First-principles data

## amorphous Si<sub>2</sub>N<sub>2</sub>O surface model with NH<sub>2</sub>, OH and NH groups at respective areal densities of 1.7, 3.4 and 3.4 nm⁻², tetrakis(dimethylamido)hafnium adsorbed on a full inhibitor layer of (dimethylamino)trimethylsilane (bound by SiMe3(NMe2) + H* → SiC3H9* + C2H7N; 2.5 per nm²), less one molecule per cell,, 1.18 nm² cell
transition-state theory on r²SCAN+rVV10 results
remark: not checked against measurements; one patch of a glass that a learned potential made; the slab has a lower form; with estimated vibrations
Arrhenius activation energy E<sub>a</sub>,des for desorption of the intact molecule, T = 250 °C: 0.72 eV
log10 of the desorption prefactor of the molecularly adsorbed species in s⁻¹ at 250 °C: 19.1
log10 of the molecular desorption rate constant in s⁻¹ at 150 °C: 10.5
log10 of the molecular desorption rate constant in s⁻¹ at 250 °C: 12.2

## clean TiN (100) facet, tricarbonyl(trimethylenemethane)ruthenium adsorbed on a full inhibitor layer of methanesulfonic acid (bound by MeSO3H → CH3SO3* + ½ H2; 5.6 per nm²), 1.78 nm² cell, gas at 10 Pa
transition-state theory on r²SCAN+rVV10 results
remark: not checked against measurements; its electronic state is in doubt; with estimated vibrations
log10 of the equilibrium fractional coverage of the molecular (non-dissociated) precursor state at 250 °C, ignoring its reactions: -10.6

## bare Ru(0001), H2O adsorbed on a full inhibitor layer of diethyl sulfide (bound by Et2S → C2H5S* + C2H5*; 2.5 per nm²), 1.57 nm² cell
RPBE//r²SCAN+rVV10 results
remark: r2SCAN+rVV10 missed its lab check on layers' densities and losses; the reference surface relaxed to a lower form
E<sub>ads</sub> of the molecule (negative = bound): 0.38 eV

## non-crystalline Si<sub>3</sub>N<sub>4</sub> with 4.3 surface NH<sub>2</sub> and 4.3 surface NH per square nanometer, reaction [C9H21NO3Si]H* + Hf(NMe2)4 → [C9H21NO3Si]Hf(NMe2)3* + HNMe2 (Hf(NMe2)4 = tetrakis(dimethylamido)hafnium) at a full inhibitor layer of (3-aminopropyl)triethoxysilane (bound by APTES → SiC9H22NO3* + H*; 1.7 per nm²), 1.16 nm² cell
r²SCAN+rVV10 results
remark: an unconfirmed saddle; one patch of a glass that a learned potential made; the reference layer relaxed to a lower form; the slab has a lower form
shorter reacting H-N distance at the transition state: 1.26 Å
longer of the two H-N distances involved in the reaction at the transition state: 1.36 Å
shorter reacting Hf-N distance at the transition state: 2.24 Å
longer of the two Hf-N distances involved in the reaction at the transition state: 2.44 Å

## SiO<sub>2</sub> (amorphous, 4.1 surface F per nm²), bis(cyclopentadienyl)ruthenium adsorbed, 1.45 nm² cell, gas at 10 Pa
transition-state theory on HSE06-D3(BJ)//r²SCAN+rVV10 results
remark: not checked against measurements; one patch of a glass that a learned potential made; the slab has a lower form
log10 of the equilibrium fractional coverage of the molecular (non-dissociated) precursor state at 250 °C, ignoring its reactions: -6.1

## amorphous WO<sub>3</sub> slab with a surface OH density of 4.1 per nm², modeling the native oxide on tungsten, reaction [C2H5O]* + MoCl5 → Cl* + [C2H5O]MoCl4 at a full inhibitor layer of ethanol (bound by EtOH + OH* → C2H5O* + H2O; 3.4 per nm²), less one molecule per cell,, 1.46 nm² cell, gas at 10 Pa
transition-state theory on rev-vdW-DF2//r²SCAN+rVV10 results
remark: not checked against measurements; a higher saddle may lie on the way; a lower path may exist; an unconfirmed saddle; one patch of a glass that a learned potential made; with estimated vibrations
log₁₀ of the net reaction rate per surface site (s⁻¹) at 250 °C, side reactions ignored: -10.3
log₁₀ of the net reaction rate per surface site (s⁻¹) at 400 °C, side reactions ignored: -8.1
log₁₀ of the net reaction rate per surface site (s⁻¹) at 550 °C, side reactions ignored: -6.7

## bare Co(0001) surface, reaction Ru(acac)2(CO)2 → Ru(acac)(CO)2* + acac* (Ru(acac)2(CO)2 = bis(acetylacetonato)dicarbonylruthenium), 1.47 nm² cell
r²SCAN+rVV10 results
remark: this method missed its lab check on barriers; a higher saddle may lie on the way
apparent barrier (transition state vs. separated reactants): -1.30 eV

## bare W(110) surface, reaction MoCp2H2 → MoH(C5H5)2* + H* (MoCp2H2 = bis(cyclopentadienyl)dihydridomolybdenum) at a full inhibitor layer of aniline (bound by aniline → C6H6N* + ½ H2; 2.7 per nm²), 1.48 nm² cell, gas at 10 Pa
transition-state theory on optB88-vdW//r²SCAN+rVV10 results
remark: not checked against measurements; a higher saddle may lie on the way; from a constrained structure, not a true saddle; other bonds change too; the inhibitors move aside, over an unknown barrier; the top may be a constrained point on the way into the layer; with estimated vibrations
activation energy of the reaction from the adsorbed state, from the local Arrhenius slope at 250 °C: 1.23 eV
log10 of the first-order rate constant for reaction of the adsorbed species, in s⁻¹, at 250 °C: 0.2
log10 of the probability of reaction per gas-surface collision at 250 °C: -8.4

## bare Cu(111) surface, tricarbonyl(trimethylenemethane)ruthenium adsorbed on a full inhibitor layer of 2,2,6,6-tetramethyl-3,5-heptanedione (enol) (bound by Hthd → C11H19O2* + ½ H2; 1.3 per nm²), less one molecule per cell,, 1.48 nm² cell
transition-state theory on rev-vdW-DF2//r²SCAN+rVV10 results
remark: not checked against measurements; the inhibitors move aside, over an unknown barrier; with estimated vibrations
log10 of the molecular desorption rate constant in s⁻¹ at 150 °C: 9.9
log10 of the molecular desorption rate constant in s⁻¹ at 250 °C: 11.5
log10 of the molecular desorption rate constant in s⁻¹ at 350 °C: 12.5

## amorphous HfO<sub>2</sub> with 6.7 OH/nm², reaction O-H* + HfCp(OMe)3 → O-Hf(OMe)3* + CpH (HfCp(OMe)3 = (cyclopentadienyl)trimethoxohafnium) at a full inhibitor layer of aniline (bound by aniline + OH* → C6H6N* + H2O; 4.2 per nm²), less one molecule per cell,, 1.19 nm² cell
r²SCAN+rVV10 results
remark: one patch of a glass that a learned potential made
Bader charge on the reacting H atom in the transition state: 0.40 e
Bader charge on the reacting Hf atom in the transition state: 2.65 e
Bader charge on the reacting C atom in the transition state: -0.18 e

## hydroxylated hexagonal La2O3(0001), with 10.0 OH per nm², reaction Ru(tmm)(CO)3 → RuC7H6O3* (in which the surface's O-H bond parts; Ru(tmm)(CO)3 = tricarbonyl(trimethylenemethane)ruthenium), 1.20 nm² cell
r²SCAN+rVV10 results
remark: not checked against measurements; the slab has a lower form; the surface has many forms, and lower ones may exist
E(adsorbed products) − E(separated reactants): -1.27 eV

## amorphous Al<sub>2</sub>O<sub>3</sub> with 7.2 OH/nm² after Ru(chd)(CO)<sub>3</sub> → Ru(chd)(CO)<sub>2</sub>* + CO, reaction Ru(chd)(CO)2* + H2 → Ru(chd)(CO)(H2)* + CO, 1.11 nm² cell
r²SCAN+rVV10 results
remark: one patch of a glass that a learned potential made; the slab has a lower form
interatomic distance across the newly formed Ru–H bond in the relaxed product: 1.77 Å

## bare Mo(110) surface, reaction CoCp2 → Co(C5H5)* + C5H5* (CoCp2 = bis(cyclopentadienyl)cobalt), 1.12 nm² cell, gas at 10 Pa
transition-state theory on rev-vdW-DF2//r²SCAN+rVV10 results
remark: this method missed its lab check on sticking probabilities; crowded by its periodic images; from a constrained structure, not a true saddle; the adsorbed molecule has a nearly broken bond; with estimated vibrations
log10 of the first-order rate constant for reaction of the adsorbed species, in s⁻¹, at 250 °C: 0.2

## bare cubic TaN(100), distorted, reaction Mo(cht)(CO)3 → Mo(cht)(CO)2* + CO* (Mo(cht)(CO)3 = tricarbonyl(cycloheptatriene)molybdenum), 1.54 nm² cell
optB88-vdW//r²SCAN+rVV10 results
remark: r2SCAN+rVV10 missed its lab check on barriers; a structure isn't fully relaxed; its electronic state is in doubt; the ideal slab's distortion is peculiar to this cell
apparent barrier (transition state vs. separated reactants): -1.74 eV

## amorphous Ta<sub>2</sub>O<sub>5</sub> with 4.7 OH/nm², tricarbonyl(trimethylenemethane)ruthenium adsorbed on a full inhibitor layer of butylphosphonic acid (bound by BuPO3H2 + OH* → PC4H10O3* + H2O; 4.7 per nm²), 1.27 nm² cell
r²SCAN+rVV10 results
remark: one patch of a glass that a learned potential made; the slab has a lower form
minimum interatomic distance between O of the adsorbed molecule and H of the inhibitor layer: 2.59 Å
Ru height of the precursor above the pristine layer's top heavy atom: 1.1 Å
net Bader charge on the adsorbed molecule: 0.00 e

## Si(100)-(2×1), with one Cl on each dimer atom, reaction Cl* + MoOCl4 → MoOCl5* (bound by one of its O in the place of that Cl), 1.18 nm² cell
rev-vdW-DF2//r²SCAN+rVV10 results
remark: not checked against measurements
E(adsorbed products) − E(separated reactants): -0.02 eV

## disordered RuO<sub>2</sub> layer on Ru(0001), with 3.8 OH per nm² (a model of ruthenium's native oxide), reaction O-H* + Ru(EtCp)2 → O-Ru(EtCp)* + EtCpH (Ru(EtCp)2 = bis(ethylcyclopentadienyl)ruthenium) at a full inhibitor layer of bis(dimethylamino)dimethylsilane (bound by SiMe2(NMe2)2 + H* → SiC4H12N* + C2H7N; 1.9 per nm²), 1.57 nm² cell, gas at 10 Pa
transition-state theory on r²SCAN+rVV10 results
remark: not checked against measurements; a spectator ligand has slipped on or left its metal; one patch of a glass that a learned potential made; with estimated vibrations
log₁₀ of the net reaction rate per surface site (s⁻¹) at 150 °C, side reactions ignored: -23.5
log₁₀ of the net reaction rate per surface site (s⁻¹) at 250 °C, side reactions ignored: -19.4
log₁₀ of the net reaction rate per surface site (s⁻¹) at 350 °C, side reactions ignored: -16.5

## wz-CoO(0001) with 5.7 bridging OH nm⁻², as a model of the native oxide on cobalt, reaction O-H* + Ru(tmm)(CO)3 → O-Ru(CO)3(tmm·H)* (Ru(tmm)(CO)3 = tricarbonyl(trimethylenemethane)ruthenium) at a full inhibitor layer of (dimethylamino)trimethylsilane (bound by SiMe3(NMe2) + H* → SiC3H9* + C2H7N; 2.8 per nm²), 1.40 nm² cell, gas at 10 Pa
transition-state theory on HSE06-D3(BJ)//r²SCAN+rVV10 results
remark: not checked against measurements; from a constrained structure, not a true saddle; with estimated vibrations
log10 of the first-order rate constant for reaction of the adsorbed species, in s⁻¹, at 250 °C: -34.2

## pristine NiSi(010) in the Pnma setting, where b is the smallest lattice parameter, tricarbonyl(trimethylenemethane)ruthenium adsorbed on a full inhibitor layer of butanethiol (bound by BuSH → C4H9S* + H*; 4.4 per nm²), less one molecule per cell,, 1.13 nm² cell, gas at 10 Pa
transition-state theory on rev-vdW-DF2//r²SCAN+rVV10 results
remark: not checked against measurements; a better pose may have been missed; the reference layer relaxed to a lower form; the slab has a lower form; with estimated vibrations
log10 of the equilibrium fractional coverage of the molecular (non-dissociated) precursor state at 250 °C, ignoring its reactions: -12.6